DFT results

| Crystal | Symmetry | Case | Method | Remark | ω_max(Γ) [1/cm] |
|---|---|---|---|---|---|
| InMnGaF6 | P312 | -1.5% biaxial strain in the (0001) plane | DFT (PBEsol) | without LO-TO splitting | 489 |
| In2GeCl2Br2 | Immm, no. 71 | - | rVV10 | without LO-TO splitting | 206 |